otavite (CdCO$_3$) (space group #167) was studied in r²SCAN+rVV10, where its depth of the self-trapped hole's level equals 1.24 eV and its hole self-trapping energy equals 0.45 eV.
YMgCu$_{10}$ (space group #47) was studied in r2SCAN meta-GGA, where its shear modulus equals 50 GPa and its Young's modulus equals 131 GPa.
orthorhombic ZnGeN$_2$ (space group #33) was studied in evGW0, where its calculated band gap equals 3.72 eV. In experiments on it, the band gap is 3.4 eV (vapor-liquid-solid grown, photoluminescence).
Zr$_2$AlN MAX phase was studied in r²SCAN+rVV10, where its density equals 5.69 g/cm³, its energy above competing phases equals 60 meV/atom, its cohesive energy equals 6.36 eV/atom and its states at Fermi level equals 0.37 per eV per atom.
Within PBE0, Sr$_3$Mg$_8$Sc(PO$_4$)$_8$ (space group #143) is found to have a calculated band gap of 1.57 eV.
PbNiIO$_6$ (space group #149) was studied in HSE06 hybrid DFT, where its calculated band gap equals 1.92 eV.
Within r2SCAN meta-GGA, the (011) face of weberite-type Dy$_3$TaO$_7$ (space group #20) is found to have a surface energy of 0.97 J/m2.
Ga$_2$S$_3$ (space group #167) was studied in HSE06 hybrid DFT, where its calculated least direct gap equals 1.83 eV and its calculated band gap with spin-orbit coupling equals 1.62 eV. In the lab, Ga2S3 (Cc) shows a band gap of 2.8 eV and a band gap of 3.2 eV.
The (110) face of Hf$_2$NbIn (space group #63) was studied in r2SCAN meta-GGA (remark: on (110), with the saddle 0.74 eV below the gas), where its barrier to splitting gaseous H2O in r2SCAN equals 0.00 eV.
Ba3Sc(BO3)3 (space group R-3) was studied in r2SCAN meta-GGA, where its depth of the self-trapped hole's level equals 2.03 eV and its hole self-trapping energy equals 0.788 eV.
Within r2SCAN meta-GGA, Y$_4$P$_3$Se (space group #139) is found to have a density of 4.74 g/cm³, an energy above competing phases of 9 meV/atom, a cohesive energy of 5.62 eV/atom and a states at Fermi level of 0.20 per eV per atom.
Within r²SCANh, Sr$_3$N$_2$ (space group #206) is found to have a volume of 22.9 Å³/atom.
Within r2SCAN meta-GGA, LaMg$_2$Ni (space group #63) is found to have an energy of the cheapest swap of two unlike atoms of 1.23 eV.
YBi$_3$Nb$_{12}$O$_{36}$ (space group #8) was studied in r²SCANh, where its volume equals 12.7 Å³/atom.
Within DD-r²SCANH with spin-orbit coupling, Ca$_2$HgSe$_3$ (space group #9) is found to have a calculated band gap of 3.07 eV.
ScZr$_3$N$_4$ (space group #221) was studied in r²SCAN+rVV10, where its shear modulus equals 175 GPa and its Young's modulus equals 427 GPa.
Within r2SCAN meta-GGA, cristobalite-type BAsO$_4$ is found to have a calculated band gap of 5.52 eV.
Within HSE06 hybrid DFT, Sr$_6$HfO$_8$ (space group #225) is found to have a calculated least direct gap of 5.12 eV.
Within r²SCAN+D4, stibioclaudetite (SbAsO$_3$) is found to have a formation energy of -1.38 eV/atom.
Within r2SCAN meta-GGA, Na5TbMo4O16 (space group I41/a) (remark: 4f levels left out) is found to have a calculated band gap of 4.30 eV.
Y3Pd4 (space group R-3) was studied in r2SCAN meta-GGA, where its net magnetic moment equals 0.00 μB/atom.
Zr$_{12}$Sn$_3$MoO$_{32}$ (space group #217) was studied in r2SCAN meta-GGA (remark: the magnetic order is undecided), where its net magnetic moment equals 0.04 μB/atom.
Y$_4$AlSe$_3$ (space group #221) was studied in r2SCAN meta-GGA, where its volume equals 24.8 Å³/atom.
Within r²SCAN+rVV10, K2NiF4-type Ca2SiO4 (space group I4/mmm) is found to have a net magnetic moment of 0.00 μB/atom.
Within r2SCAN meta-GGA, Hf7ZrO16 (space group P1) is found to have a formation energy of -3.77 eV/atom.
GdAsTe (space group #62) was studied in r²SCAN+rVV10, where its bulk modulus equals 70 GPa.
Within r2SCAN meta-GGA, Cu$_2$Mg$_{11}$O$_{13}$ (space group #71) (remark: the magnetic order is undecided) is found to have a largest atomic moment of 0.65 μB, a magnetisation of 0.10 T, a size of the spin polarisation at Fermi level of 100 % and a lead of parallel spins over the best other order of 1 meV per magnetic atom.
Within r²SCAN+rVV10, Nb$_3$SbTe$_3$ (space group #11) is found to have a density of 7.20 g/cm³, an energy above competing phases of 78 meV/atom, a cohesive energy of 4.81 eV/atom and a states at Fermi level of 0.39 per eV per atom.
Within r²SCAN0, Sr$_{23}$Hf$_4$VO$_{32}$ (space group #65) is found to have a calculated band gap of 4.43 eV.
Ba$_3$Y$_2$O$_6$ (space group #139) was studied in r²SCAN+rVV10, where its shear modulus equals 38 GPa and its Young's modulus equals 101 GPa.
HfGeSe$_3$ (space group #148) was studied in r²SCAN+rVV10, where its formation energy equals -0.90 eV/atom.
MgGeP2 (space group I-42d) was studied in HSE06 hybrid DFT, where its calculated band gap equals 2.07 eV. Measurements on MgGeP2 (sphalerite, F-43m) find a band gap of 2.0 eV.